Calculated properties

| crystal | space group | system | theory | remark | result |
|---|---|---|---|---|---|
| reaction Ru(Cp)* + O* → Ru* + cyclo[CH(O)CHCHCHCH]* on Ru(0001) | - | - | harmonic transition-state theory on optB88-vdW//rev-vdW-DF2 | the same calculation in rev-vdW-DF2 missed its lab check on barriers; the saddle is only one stage's, and another may be higher; DFT didn't follow the whole path | common logarithm of the rate constant of the forward reaction in s⁻¹ per site, at 200 °C and unit coverages -14.6; common logarithm of the rate constant of the forward reaction in s⁻¹ per site, at 300 °C and unit coverages -10.1; common logarithm of the rate constant of the forward reaction in s⁻¹ per site, at 400 °C and unit coverages -7.0; log10 of the backward rate constant in site⁻¹ s⁻¹ at 300 °C and unit coverages 4.7 |
| CH3CH(CH3)NC* → CH3CH(CH2)NC* + H* on Ni(111) | - | - | rev-vdW-DF2 | - | length of the breaking C-H bond in the transition state 1.62 angstrom; rigid-slab imaginary frequency at the first-order saddle point, given as a positive number 839 cm-1; Q_ads^TS (Bader, net) -0.45 e; ZPE(TS) − ZPE(reactant state) -0.20 eV |
| OH-terminated amorphous SiO2 (4.1 OH nm⁻²) | - | band of the umbrella of CH3 bonded to N (2 modes per cell) at the reacting site after the step O-H* + O-Hf(NEtMe)3* → (O)2Hf(NEtMe)2* + HNEtMe (earlier: Hf(NEtMe)4 binds at O-H and loses NEtMe as HNEtMe), 1.5 nm² cell | DFT (PBEsol) | not checked against measurements; one small patch, and a learned potential made the glass; the product may have lower forms; rough, from few k-points | in-plane IR intensity per cell (x + y) 7.6 km/mol |
| RuAl | Pm-3m | step along [011] on the Al-ended (100) surface, unreconstructed, one layer high, from the vicinal (2 -1 1) surface with terraces 4.2 Å wide, lowest-energy edge termination in PBEsol at midway chemical potentials, whose least coordinated atom is Al with 6 neighbours, stoichiometric | DFT (PBEsol) | - | E_step(unrelaxed) − E_step(relaxed) per step period -179 meV; number of extra broken bonds per step period relative to the terraces (3.09 Å cutoff) 6; repeat distance along the step 4.21 angstrom; h_step 2.98 angstrom |